[HSE] wurtzite aluminum nitride, Cd_Al center, charge +1, spin 1, about C1 symmetry, nucleus: Al with 4 N at 1.87 to 1.91 Å, 1.91 Å from the atom with the most spin (remark: the isotropic part lacks core polarization): isotropic hyperfine parameter a for ²⁷Al = -11.2 MHz, axial part b of the aluminum-27 hyperfine interaction (A∥ = A_iso + 2b) = 0.48 MHz
[r²SCAN on HSE06 geometries] α-alumina, Tc_Al center, charge +2, spin 1, about C1 symmetry, nucleus: Al with 6 O at 1.81 to 2.04 Å, 2.89 Å from the atom with the most spin (remark: the isotropic part lacks core polarization): isotropic hyperfine parameter a for ²⁷Al = 9.20 MHz, axial part b of the aluminum-27 hyperfine interaction (A∥ = A_iso + 2b) = 1.05 MHz